Calculated properties

1. tetragonal ordered InAs0.6Sb0.4 (I-4m2, tetragonal), -2.4% biaxial strain parallel to (001): MACE-MPA-0 (machine-learned potential) strain-induced change in total energy 5.818 meV per atom, average in-plane stress (tensile positive) -1.213 GPa
2. rhombohedral Sb2Te3 (R-3m, rhombohedral), +4.5% [11-20] uniaxial strain: PET-OMat-S+D3(BJ) (machine-learned potential) strain-induced change in total energy 5.388 meV per atom, axial stress under uniaxial loading (tensile positive) 1.193 GPa
3. B2 RuAl (Pm-3m), -4.5% uniaxial strain along [001], other dimensions held: PET-OMAD-S (machine-learned potential) strain-induced change in total energy 27.91 meV per atom, axial stress under uniaxial loading (tensile positive) -16.20 GPa
4. HfO2 (P42/nmc), -1.2% biaxial strain in the (100) plane: PET-MAD-S 1.6 (machine-learned potential) strain-induced change in total energy 3.047 meV per atom, average in-plane stress (tensile positive) -3.859 GPa
5. NiAs-type SnIr, uniaxial [1-100] strain of +4.5%, laterally clamped: PBE (remark: doubtful) strain-induced change in total energy 23.31 meV per atom
6. tetragonal BiNb (I4_1md, tetragonal), +1.6% biaxial strain parallel to (001): PW91 strain-induced change in total energy 6.913 meV per atom, average in-plane stress (tensile positive) 3.010 GPa
7. GeSi5N8 (I-4), +4.5% biaxial strain in the (100) plane: PBEsol strain-induced change in total energy 43.06 meV per atom, average in-plane stress (tensile positive) 15.64 GPa
8. trigonal ordered GaTe0.5Se0.5 (P3m1, trigonal), -0.8% biaxial strain parallel to (0001): r2SCAN+D3(BJ) strain-induced change in total energy 1.271 meV per atom, average in-plane stress (tensile positive) -0.890 GPa